Simulation summary

According to ωB97M-V//ωB97X-D3(BJ), gaseous La(NEtMe)2(OH) (name: bis(ethylmethylamido)(hydroxo)lanthanum) has a proportion of La 6s character in the extra electron's orbital in the optimised anion structure of 44 %, a proportion of La 5d character in the extra electron's orbital in the optimised anion structure of 20 %, a share of the attached electron's orbital in the relaxed anion not accounted for by the isolated atoms' occupied shells of 32 % and an RMS radius of the excess-electron orbital in the relaxed anion of 3.3 angstrom.